crystal	symmetry	case	theory	remark	result
SiH3CH2CHCH2(ads) on the mixed Ni–Si termination of NiSi(010) (unit cell edges b < a < c)	-	-	rev-vdW-DF2	-	ΔE_ZPE,ads 0.01 eV; q_Bader(ads) -1.19 e; work function change upon adsorption at one adsorbate per 1.16 nm² -0.51 eV; ω_max of the adsorbate (harmonic) 2988 cm-1
isolated neutral Na–Mg atom pair	-	lowest electronic state found, head-on collision, by centre-of-mass energy	scalar-relativistic PBE0	not checked against measurements	distance of closest approach at 1000 eV 0.3363 angstrom; distance of closest approach at 3000 eV 0.2037 angstrom
LuSi	Cmcm	Si vacancy	PBEsol	the same calculation in r2SCAN missed its lab check on diffusion in compounds	c-axis migration barrier 0.76 eV; Q∥c (formation plus migration), stoichiometric crystal at 300 °C 3.03 eV
V_Ga near the interface of pseudomorphic Al0.5Ga0.5N on GaN(0001)	-	6.0 Å into the Al0.5Ga0.5N from interface 2, the N face, (000-1), of GaN against Al0.5Ga0.5N, at a site bonded to 4 N	r2SCAN	one site in one model; one charge is only metastable; a broken-symmetry spin state; the same calculation in HSE06 missed its lab check	+1/0 CTL relative to the GaN VBM -0.20 eV